Computed values

With DFT-r2SCAN, we obtain for MoZn₂SrN₄ [#92] a formation enthalpy of -0.58 eV atom⁻¹.
With DFT-r2SCAN, we obtain for ZrCrY₂O₆(0 1 0) surface [#14] an E_surf of 1.07 J/m2.